Calculated properties

hydroxylated α-cristobalite SiO2(101) (single silanols, 4.9 OH/nm²), reaction Ge-O-H* + InMe3 → Ge-O-InMe2* + CH4 (next cycle's ligand exchange; following O-H* + GeCl4 → O-GeCl3* + HCl and then O-GeCl3* + H2O → O-GeCl2(OH)* + HCl and then O-GeCl2(OH)* + H2O → O-GeCl(OH)2* + HCl and then O-GeCl(OH)2* + H2O → O-Ge(OH)3* + HCl; the grafted Ge is bonded to one O of the surface), slab area 1.63 nm² per cell by transition-state theory on r2SCAN+rVV10 (remark: this method missed its lab check on barriers) => log10 k for the surface reaction of the adsorbed reactant (k in s⁻¹, 300 °C) 7.8, log10 k for the surface reaction of the adsorbed reactant (k in s⁻¹, 400 °C) 8.5
β-Si3N4(0001) surface with 6.0 NH2/nm² and 6.0 NH/nm², reaction Ga-N-H* + TaCl5 → Ga-N-TaCl4* + HCl (next cycle's ligand exchange; following N-H* + GaMe3 → N-GaMe2* + CH4 and then N-GaMe2* + NH3 → N-GaMe(NH2)* + CH4 and then N-GaMe(NH2)* + NH3 → N-Ga(NH2)2* + CH4; the grafted Ga is bonded to one N and one NH2 of the surface), slab area 1.50 nm² per cell by transition-state theory on rev-vdW-DF2//r2SCAN+rVV10 (remark: r2SCAN+rVV10 missed its lab check on barriers; the products lie above the transition state) => lg(k/s⁻¹) from an intermediate at 100 °C 5.9, lg(k/s⁻¹) from an intermediate at 200 °C 7.7, lg(k/s⁻¹) from an intermediate at 300 °C 8.8, lg(k/s⁻¹) from an intermediate at 400 °C 9.7
chlorinated α-Al2O3(0001) with 5.1 terminal Cl and 5.1 bridging OH per nm², reaction O-H* + SiH2Cl2 → O-SiH2Cl* + HCl (first ligand exchange), slab area 1.37 nm² per cell by transition-state theory on r2SCAN+rVV10 (remark: this method missed its lab check on barriers) => log10 k for the surface reaction of the adsorbed reactant (k in s⁻¹, 300 °C) -7.1, log10 k for the surface reaction of the adsorbed reactant (k in s⁻¹, 400 °C) -4.4
hydroxylated m-ZrO2(-111) surface with 4.5 nm⁻² of bridging OH, reaction O-Zr(NMe2)3* → O-ZrH(NMe2)2* + MeN=CH2 (β-hydride elimination; following O-H* + Zr(NMe2)4 → O-Zr(NMe2)3* + HNMe2; the grafted Zr is bonded to two O of the surface), slab area 1.33 nm² per cell by transition-state theory on r2SCAN+rVV10 (remark: not checked against measurements; the products lie above the transition state) => decadic logarithm of the unimolecular rate constant in s⁻¹ for barrier crossing at 100 °C -11.3, decadic logarithm of the unimolecular rate constant in s⁻¹ for barrier crossing at 200 °C -6.3, decadic logarithm of the unimolecular rate constant in s⁻¹ for barrier crossing at 300 °C -3.0, decadic logarithm of the unimolecular rate constant in s⁻¹ for barrier crossing at 400 °C -0.7
Ge(100)(2×1) with two H atoms per dimer (one on each Ge), etch step (*Ge)GeF3 → *GeF + GeF2(g) (GeF2 leaving; once the site has reacted with 2 HF), supercell cross-section 1.28 nm² by transition-state theory on HSE06-D3(BJ)//r2SCAN+rVV10 (remark: r2SCAN+rVV10 missed its lab check on barriers; the products lie above the transition state) => decadic logarithm of the rate coefficient in s⁻¹ for passage over the barrier at 25 °C -5.4, decadic logarithm of the rate coefficient in s⁻¹ for passage over the barrier at 250 °C 2.7, decadic logarithm of the rate coefficient in s⁻¹ for passage over the barrier at 600 °C 7.1
Si(100)-(2×1) with a monolayer of hydrogen (one H on every dimerized Si), reaction Si-H* + PO(OMe)3 → Si-PO(OMe)2* + MeOH (ligand exchange on a hydrogen-ended surface), slab area 1.18 nm² per cell by transition-state theory on rev-vdW-DF2//r2SCAN+rVV10 (remark: not checked against measurements) => log10 k for the surface reaction of the adsorbed reactant (k in s⁻¹, 100 °C) -21.2, log10 k for the surface reaction of the adsorbed reactant (k in s⁻¹, 200 °C) -14.0, log10 k for the surface reaction of the adsorbed reactant (k in s⁻¹, 300 °C) -9.4, log10 k for the surface reaction of the adsorbed reactant (k in s⁻¹, 400 °C) -6.1
bare monoclinic HfO2(-111), reaction NH3 → NH2* + H* (dissociative adsorption), slab area 1.31 nm² per cell by transition-state theory on HSE06-D3(BJ)//r2SCAN+rVV10 (remark: r2SCAN+rVV10 missed its lab check on barriers) => log10 k for the surface reaction of the adsorbed reactant (k in s⁻¹, 100 °C) 4.8, log10 k for the surface reaction of the adsorbed reactant (k in s⁻¹, 200 °C) 6.3, log10 k for the surface reaction of the adsorbed reactant (k in s⁻¹, 300 °C) 7.3, log10 k for the surface reaction of the adsorbed reactant (k in s⁻¹, 400 °C) 8.1
bare W(110), reaction NMe2* → MeN=CH2* + H* (ligand's decomposition on a metal; following HNMe2 → NMe2* + H), 1.13 nm² cell by transition-state theory on r2SCAN+rVV10 => common logarithm of the reaction rate constant over the barrier (s⁻¹) at T = 100 °C 7.6, common logarithm of the reaction rate constant over the barrier (s⁻¹) at T = 200 °C 8.7, common logarithm of the reaction rate constant over the barrier (s⁻¹) at T = 300 °C 9.4, common logarithm of the reaction rate constant over the barrier (s⁻¹) at T = 400 °C 9.9
bare rutile GeO2(110), etch step SOCl2(g) → Cl (on 1 Ge) + SOCl (on 1 Ge and 1 O) (SOCl2 breaking its S-Cl bond), 1.07 nm² cell by transition-state theory on r2SCAN+rVV10 (remark: not checked against measurements; sensitive to the slab's thickness) => log₁₀ of the surface reaction rate constant k (s⁻¹) from the adsorbed state at 25 °C 10.6, log₁₀ of the surface reaction rate constant k (s⁻¹) from the adsorbed state at 250 °C 11.4, log₁₀ of the surface reaction rate constant k (s⁻¹) from the adsorbed state at 600 °C 11.8
(110)-oriented GaP with a clean surface, etch step *Ga + *PH2 + HCl(g) → *Ga-Cl + PH3(g) (HCl turning PH2 into PH3; once the site has reacted with 2 HCl), 1.25 nm^2 surface supercell by transition-state theory on HSE06-D3(BJ)//r2SCAN+rVV10 (remark: not checked against measurements; a lower path may exist; the products lie above the transition state; the saddle may be that of another motion) => log10 k (k in s⁻¹) at 25 °C, starting from the adsorbed state 0.2, log10 k (k in s⁻¹) at 250 °C, starting from the adsorbed state 5.7, log10 k (k in s⁻¹) at 600 °C, starting from the adsorbed state 8.7
clean ZnO(10-10) (wurtzite), reaction InMe3 → InMe2* + Me* (dissociative adsorption), periodic surface cell, 1.34 nm² by transition-state theory on ωB97M-V//r2SCAN+rVV10 (remark: r2SCAN+rVV10 missed its lab check on barriers; a lower path may exist) => log10 k (s⁻¹) for barrier crossing from the adsorbed state, 100 °C 3.1, log10 k (s⁻¹) for barrier crossing from the adsorbed state, 200 °C 5.0, log10 k (s⁻¹) for barrier crossing from the adsorbed state, 300 °C 6.2, log10 k (s⁻¹) for barrier crossing from the adsorbed state, 400 °C 7.1
hydroxyl-terminated hexagonal La2O3(0001) with a surface OH density of 10.0 nm⁻², reaction O-Ta(NMe2)4* + H2O → O-Ta(NMe2)3(OH)* + HNMe2 (co-reactant's ligand exchange; following O-H* + Ta(NMe2)5 → O-Ta(NMe2)4* + HNMe2; the grafted Ta is bonded to one O of the surface), periodic surface cell, 1.20 nm² by transition-state theory on ωB97M-V//r2SCAN+rVV10 (remark: r2SCAN+rVV10 missed its lab check on barriers; a higher saddle may lie on the way; the barrier may be largely the molecule's release from another site) => log10 k (s⁻¹) for barrier crossing from the adsorbed state, 300 °C 6.1, log10 k (s⁻¹) for barrier crossing from the adsorbed state, 400 °C 7.1